(10$\bar{1}$4) Hg$_{7}$WAs$_{7}$P$_{6}$ surface (No. 146) by r2SCAN+rVV10 (remark: perhaps lowered by a distortion) => specific surface energy 0.32 J m⁻²
Ta$_{2}$O$_{5}$ (tantalum pentoxide) (No. 141), (001) surface plane by DFT-r2SCAN => specific surface energy 0.89 J m⁻²
(120) MoCu$_{3}$AsSe$_{3}$ surface (No. 28) by DFT-r2SCAN (remark: may be polar) => specific surface energy 0.57 J m⁻²
RbAsN2 (Cmce), (010) surface by DFT-r2SCAN => specific surface energy 0.21 J m⁻²
(01$\bar{1}$2) BiIn$_{3}$B$_{4}$O$_{12}$ surface (No. 167) by DFT-r2SCAN => specific surface energy 0.77 J m⁻²
CsGa3Th3Te3 (P-31m), (0001) surface, another cut by r2SCAN+rVV10 => specific surface energy 0.53 J m⁻²
(001) Ni$_{2}$Zr$_{3}$Si$_{3}$ surface (No. 62), ISPIN = 1 by DFT-r2SCAN => specific surface energy 1.77 J m⁻²
(100) WBaS$_{4}$ surface (No. 142) by r2SCAN+rVV10 => specific surface energy 0.33 J m⁻²